When one triplet O2 molecule in amorphous SiOCN network in which 11% of the atoms are hydrogen (simulation cell Si$_{40}$O$_{40}$N$_{18}$C$_{10}$H$_{14}$) is calculated with transition-state theory on rev-vdW-DF2 on r2SCAN+rVV10 geometries (remark: not checked against measurements; the glass is a bond-switching model; the search can miss sites where the gas takes an electron or reacts; uncertain by an order of magnitude or more; a real film may be far more permeable; in some cells the barrier is only a lower bound for its path), the log10 P (P in mol m⁻¹ s⁻¹ Pa⁻¹, dilute gas, 25 °C, median of 5 cells) is -25.4, the log10 P (P in mol m⁻¹ s⁻¹ Pa⁻¹, dilute gas, 200 °C, median of 5 cells) is -21.5 and the log10 P (P in mol m⁻¹ s⁻¹ Pa⁻¹, dilute gas, 400 °C, median of 5 cells) is -19.4.
We ran transition-state theory on r2SCAN+rVV10 on one HCl molecule in Si$_{32}$C$_{16}$O$_{48}$H$_{32}$ model of organosilicate glass (SiCOH) in which one bridge in four is CH$_2$ (remark: not checked against measurements; the glass is a bond-switching model; uncertain by an order of magnitude or more; a real film may be far more permeable; in some cells the top is approximate, as no saddle converged, or what the saddle joins is unconfirmed, or the barrier is only a lower bound for its path, or a lower path may be missing) and found that its log10 P (P in mol m⁻¹ s⁻¹ Pa⁻¹, dilute gas, 200 °C, median of 5 cells) is -22.2 and its log10 P (P in mol m⁻¹ s⁻¹ Pa⁻¹, dilute gas, 400 °C, median of 5 cells) is -20.0.
When one H2 molecule in amorphous SiBCN network in which 8% of the atoms are hydrogen (simulation cell Si$_{28}$B$_{24}$N$_{54}$C$_8$H$_{10}$) is calculated with transition-state theory on PBE0-D3(BJ) on r2SCAN+rVV10 geometries (remark: not checked against measurements; the glass is a bond-switching model; for the intact gas, which may also react with the glass; uncertain by an order of magnitude or more; a real film may be far more permeable), the log10 P (P in mol m⁻¹ s⁻¹ Pa⁻¹, dilute gas, 25 °C, median of 5 cells) is -19.3, the log10 P (P in mol m⁻¹ s⁻¹ Pa⁻¹, dilute gas, 200 °C, median of 5 cells) is -17.0 and the log10 P (P in mol m⁻¹ s⁻¹ Pa⁻¹, dilute gas, 400 °C, median of 5 cells) is -15.8.
We ran transition-state theory on rev-vdW-DF2 on r2SCAN+rVV10 geometries on one Cl2 molecule in amorphous SiOC (9 at.% C, no H, modeled as Si$_{42}$C$_{10}$O$_{64}$) (remark: not checked against measurements; the glass is a bond-switching model; for the intact gas, which may also react with the glass; may be too low, as a cell with no path isn't counted; uncertain by an order of magnitude or more; a real film may be far more permeable; in some cells the top is approximate, as no saddle converged) and found that its log10 P (P in mol m⁻¹ s⁻¹ Pa⁻¹, dilute gas, 200 °C, median of 4 cells) is -26.8, its log10 P (P in mol m⁻¹ s⁻¹ Pa⁻¹, dilute gas, 400 °C, median of 4 cells) is -23.6 and its log10 P (P in mol m⁻¹ s⁻¹ Pa⁻¹, dilute gas, 900 °C, median of 4 cells) is -20.1.
When one CO2 molecule in hydrogenated amorphous silicon carbon nitride (SiCN:H) with 21 at.% H (model composition Si$_{46}$N$_{32}$C$_{26}$H$_{28}$) is calculated with transition-state theory on PBE0-D3(BJ) on r2SCAN+rVV10 geometries (remark: not checked against measurements; the glass is a bond-switching model; for the intact gas, which may also react with the glass; may be too low, as a cell with no path isn't counted; uncertain by an order of magnitude or more; a real film may be far more permeable; in some cells the gas reacts beyond the saddle), the log10 P (P in mol m⁻¹ s⁻¹ Pa⁻¹, dilute gas, 25 °C, median of 2 cells) is -37.0, the log10 P (P in mol m⁻¹ s⁻¹ Pa⁻¹, dilute gas, 200 °C, median of 2 cells) is -29.1 and the log10 P (P in mol m⁻¹ s⁻¹ Pa⁻¹, dilute gas, 400 °C, median of 2 cells) is -25.1.
We ran transition-state theory on r2SCAN on r2SCAN+rVV10 geometries on one H2O molecule in SiO$_2$ (amorphous, Si:OH = 6:1, model formula Si$_{36}$O$_{75}$H$_6$) (remark: not checked against measurements; the glass is a bond-switching model; may hold only below about 10^1 Pa; uncertain by an order of magnitude or more; a real film may be far more permeable; in some cells a lower path may be missing) and found that its log10 P (P in mol m⁻¹ s⁻¹ Pa⁻¹, dilute gas, 25 °C, median of 5 cells) is -22.1.
When one H2 molecule in a-Ta$_2$O$_5$ (at one supercell's bottleneck, ringed by 5 Ta and 5 O atoms and centred 1.83 Å from the nearest atom of the empty host, with a closest H–O contact of 2.14 Å) is calculated with transition-state theory on r2SCAN+rVV10 (remark: not checked against measurements; a learned potential made the glass; uncertain by an order of magnitude or more; a real film may be far more permeable), the log₁₀ gas permeability in mol·m/(m²·s·Pa), that cell, dilute limit, 25 °C is -19.8, the log₁₀ gas permeability in mol·m/(m²·s·Pa), that cell, dilute limit, 200 °C is -17.5 and the log₁₀ gas permeability in mol·m/(m²·s·Pa), that cell, dilute limit, 400 °C is -16.2.
We ran transition-state theory on r2SCAN+rVV10 on one HCl molecule in OSG (SiCOH) with one methyl group per three Si atoms (modeled as Si$_{30}$C$_{10}$O$_{55}$H$_{30}$) (at the bottleneck of one simulation cell, centered 1.02 Å from the nearest atom of the unperturbed glass, shortest guest–host contact H···O 1.89 Å) (remark: not checked against measurements; the glass is a bond-switching model; may hold only below about 10^5 Pa; uncertain by an order of magnitude or more; a real film may be far more permeable) and found that its log₁₀ gas permeability in mol·m/(m²·s·Pa), that cell, dilute limit, 25 °C is -23.5.
We ran transition-state theory on r2SCAN+rVV10 on one CH4 molecule in phosphosilicate glass with one P to eight Si (modelled as Si32P4O74) (at one cell's bottleneck, in a ring of 9 Si, 1 P and 10 O atoms, centred 2.23 Å from the nearest atom of the undisturbed glass, closest contact H to O 2.01 Å) (remark: not checked against measurements; the glass is a bond-switching model; uncertain by an order of magnitude or more; a real film may be far more permeable) and found that its log₁₀ gas permeability in mol·m/(m²·s·Pa), that cell, dilute limit, 25 °C is -37.8, its log₁₀ gas permeability in mol·m/(m²·s·Pa), that cell, dilute limit, 200 °C is -29.6, its log₁₀ gas permeability in mol·m/(m²·s·Pa), that cell, dilute limit, 400 °C is -25.3 and its log₁₀ gas permeability in mol·m/(m²·s·Pa), that cell, dilute limit, 900 °C is -20.9.
We ran transition-state theory on rev-vdW-DF2 on r2SCAN+rVV10 geometries on one NO molecule in amorphous SiO2 (remark: not checked against measurements; a learned potential made the glass; the search can miss sites where the gas takes an electron or reacts; uncertain by an order of magnitude or more; a real film may be far more permeable) and found that its log10 P (P in mol m⁻¹ s⁻¹ Pa⁻¹, dilute gas, 25 °C, median of 5 cells) is -27.5, its log10 P (P in mol m⁻¹ s⁻¹ Pa⁻¹, dilute gas, 200 °C, median of 5 cells) is -23.1, its log10 P (P in mol m⁻¹ s⁻¹ Pa⁻¹, dilute gas, 400 °C, median of 5 cells) is -20.7 and its log10 P (P in mol m⁻¹ s⁻¹ Pa⁻¹, dilute gas, 900 °C, median of 5 cells) is -18.2.
We ran transition-state theory on rev-vdW-DF2 on r2SCAN+rVV10 geometries on one Cl2 molecule in a-Si$_4$O$_5$N$_2$ (remark: not checked against measurements; a learned potential made the glass; for the intact gas, which may also react with the glass; uncertain by an order of magnitude or more; a real film may be far more permeable) and found that its log10 P (P in mol m⁻¹ s⁻¹ Pa⁻¹, dilute gas, 25 °C, median of 5 cells) is -62.1, its log10 P (P in mol m⁻¹ s⁻¹ Pa⁻¹, dilute gas, 200 °C, median of 5 cells) is -45.3, its log10 P (P in mol m⁻¹ s⁻¹ Pa⁻¹, dilute gas, 400 °C, median of 5 cells) is -36.7 and its log10 P (P in mol m⁻¹ s⁻¹ Pa⁻¹, dilute gas, 900 °C, median of 5 cells) is -27.9.
We ran transition-state theory on r2SCAN on r2SCAN+rVV10 geometries on one Ar atom in BSG oxide with a 4:15 B-to-Si atomic ratio (simulation cell Si$_{30}$B$_8$O$_{72}$) (remark: not checked against measurements; the glass is a bond-switching model; uncertain by an order of magnitude or more; a real film may be far more permeable) and found that its log10 P (P in mol m⁻¹ s⁻¹ Pa⁻¹, dilute gas, 200 °C, median of 5 cells) is -26.2, its log10 P (P in mol m⁻¹ s⁻¹ Pa⁻¹, dilute gas, 400 °C, median of 5 cells) is -22.6 and its log10 P (P in mol m⁻¹ s⁻¹ Pa⁻¹, dilute gas, 900 °C, median of 5 cells) is -18.9.
When one Ne atom in BPSG (Si$_{28}$B$_6$P$_4$O$_{75}$ model, Si:B:P = 14:3:2) (at the bottleneck of one simulation cell, in a ring of 7 Si, 1 B, 3 P and 11 O atoms, centered 2.42 Å from the nearest atom of the unperturbed glass, shortest contact Ne–O 2.53 Å) is calculated with transition-state theory on r2SCAN+rVV10 (remark: not checked against measurements; the glass is a bond-switching model; uncertain by an order of magnitude or more; a real film may be far more permeable), the log₁₀ gas permeability in mol·m/(m²·s·Pa), that cell, dilute limit, 25 °C is -15.7, the log₁₀ gas permeability in mol·m/(m²·s·Pa), that cell, dilute limit, 200 °C is -14.8, the log₁₀ gas permeability in mol·m/(m²·s·Pa), that cell, dilute limit, 400 °C is -14.4 and the log₁₀ gas permeability in mol·m/(m²·s·Pa), that cell, dilute limit, 900 °C is -13.8.
When one H2O molecule in Si$_{27}$C$_{18}$O$_{45}$H$_{54}$ model of porous organosilicate glass (SiCOH) with two methyls for every three silicon atoms (at the bottleneck of one simulation cell, centered 2.9 Å from the nearest atom of the unperturbed glass, shortest guest–host contact H···O 2.08 Å) is calculated with transition-state theory on r2SCAN+rVV10 (remark: this method missed its lab check on average over such films; the glass is a bond-switching model; a lower path may be missing; uncertain by an order of magnitude or more; a real film may be far more permeable), the log₁₀ gas permeability in mol·m/(m²·s·Pa), that cell, dilute limit, 200 °C is -11.6 and the log₁₀ gas permeability in mol·m/(m²·s·Pa), that cell, dilute limit, 400 °C is -12.1.
When one He atom in a-Si$_2$N$_2$O is calculated with transition-state theory on r2SCAN on r2SCAN+rVV10 geometries (remark: not checked against measurements; a learned potential made the glass; uncertain by an order of magnitude or more; a real film may be far more permeable), the log10 P (P in mol m⁻¹ s⁻¹ Pa⁻¹, dilute gas, 25 °C, median of 5 cells) is -30.6, the log10 P (P in mol m⁻¹ s⁻¹ Pa⁻¹, dilute gas, 200 °C, median of 5 cells) is -24.1, the log10 P (P in mol m⁻¹ s⁻¹ Pa⁻¹, dilute gas, 400 °C, median of 5 cells) is -20.9 and the log10 P (P in mol m⁻¹ s⁻¹ Pa⁻¹, dilute gas, 900 °C, median of 5 cells) is -17.7.
We ran transition-state theory on r2SCAN+rVV10 on one N2 molecule in organosilicate glass (SiCOH) with CH3/Si = 1 (Si$_{22}$C$_{22}$O$_{33}$H$_{66}$ model) (remark: not checked against measurements; the glass is a bond-switching model; uncertain by an order of magnitude or more; a real film may be far more permeable; in some cells what the saddle joins is unconfirmed, or a lower path may be missing, or the top is approximate, as no saddle converged, or the gas only turns or shifts at the saddle, or one of the path's saddles is unconfirmed, so the barrier may be too low) and found that its log10 P (P in mol m⁻¹ s⁻¹ Pa⁻¹, dilute gas, 25 °C, median of 5 cells) is -18.6, its log10 P (P in mol m⁻¹ s⁻¹ Pa⁻¹, dilute gas, 200 °C, median of 5 cells) is -17.1 and its log10 P (P in mol m⁻¹ s⁻¹ Pa⁻¹, dilute gas, 400 °C, median of 5 cells) is -16.2.